DFT results

Formula & System & Theory & Remark & Nuclear quadrupole coupling constant C_Q of ⁷¹Ga [MHz] \\
\hline
amorphous InGaZnO4 (cooled at 3 K/ps) & Ga atom (bonded to 4 O at 1.78 to 1.89 Å), defect-free, quenched sample 8 & HSE06 on r²SCAN geometries & such values missed their lab check; a learned potential made the glass & 17.0 \\